With LDA, we obtain for the point defect P_Se (next to 3 Sc) in Pb2Sc2Se5 (#164) (1 in 20) (remark: doubtful: it includes the strain energy of another functional's geometry) a substitution energy of 2.47 eV.